Computed values

According to r2SCAN molecular dynamics, one impact of a neutral 8 eV He atom on clean (100)-oriented tungsten surface (target at 0 K, bombarded at normal incidence, line of incidence 1.86 and 1.91 Å from two W atoms in the top surface plane, depth zero at the highest host atom, negative on the vacuum side) (remark: one trajectory, not a mean) has an increase in potential energy at t = 103.2 fs of 0.81 eV.
At the r2SCAN molecular dynamics level, one impact of a neutral 25 eV Ar atom on initially bare Si(100), with buckled dimers (p(2×2)), after adding 10.2 Cl per nm² (incident along the normal, on a line that passes 1.95 Å from Cl 1.1 Å below the top and 1.75 Å from Si 4.3 Å below the top, slab at 0 K, depths below the host's highest atom, negative above it) (remark: one trajectory, not a mean) shows an increase in potential energy at t = 452.4 fs of 10.35 eV and an increase in potential energy at t = 494.4 fs of 9.21 eV.